{"compound": "tetragonal PdCoFe2(1 1 0) surface", "space_group": "P4/mmm", "system": "5.7 Å thick", "method": "LDA", "work function Φ [eV]": 5.07}
{"compound": "orthorhombic AlCuNi(1 0 0) surface", "space_group": "Imm2", "system": "4.1 Å thick", "method": "PBE", "theoretical E_gap [eV]": 0.00}
{"compound": "hexagonal AlW2N(10-10) surface", "space_group": "P6_3/mmc", "system": "9.8 Å thick", "method": "PBE", "DOS within ~0.2 eV of E_F [states/eV per atom]": 0.532}
{"compound": "matlockite-type PbFBr(1 0 0) surface", "system": "6.2 Å thick", "method": "HSE06@PBE", "theoretical direct band gap [eV]": 3.704}
{"compound": "trigonal W2Ti(11-20) surface", "space_group": "P-3m1", "system": "8.9 Å thick", "method": "EAM (force field)", "surface energy γ [J/m2]": 2.06}
{"compound": "CsCuZrN2", "space_group": "P-4m2", "method": "PBEsol", "lattice constant a [Å]": 3.775, "unit-cell edge length c [Å]": 6.759, "mass density [g cm⁻³]": 5.442, "avg. NN distance r_NN [Å]": 2.309, "average distance between Cu and its 4 nearest neighbours [Å]": 2.121}
{"compound": "tetragonal MoGeSi", "space_group": "I4mm", "system": "Cu_Ge center, Cu doping level: 20%", "method": "PBE", "lattice constant a [Å]": 3.248, "unit-cell edge length c [Å]": 8.183, "average bond length at the dopant site (10 nearest neighbors) [Å]": 2.656, "relative change in mean atomic volume [%]": -0.660}
{"compound": "Sr2NBr", "space_group": "R-3m", "system": "C substituting for N, 1 in 7", "method": "PBEsol+D3(BJ)", "remark": "doubtful: it includes the strain energy of another functional's geometry", "ΔE_sub [eV]": 4.20}
{"compound": "B1 lead selenide", "system": "Pb_i^× center, 32-atom supercell", "method": "optB86b-vdW", "total magnetic moment per cell [Bohr magnetons]": 0.001, "largest on-site spin moment [Bohr magnetons]": 0.000}
{"compound": "L12 AlFe3", "space_group": "Pm-3m", "system": "(111) surface, 4.2 Å film", "method": "LDA", "DOS within ~0.2 eV of E_F [states/eV per atom]": 1.106, "spin polarization near the Fermi level [%]": -66.65, "largest on-site spin moment [Bohr magnetons]": 2.546}
{"compound": "Ge3Bi3Sb2AsSe12", "system": "sheet", "method": "r²SCAN+rVV10", "remark": "doubtful", "VBM depth below vacuum [eV]": 4.93}
{"compound": "Li2Sc2TeSe3", "space_group": "R3m", "method": "PET-OMat-S+D3(BJ) (machine-learned potential)", "formation energy per atom [eV/atom]": -1.22}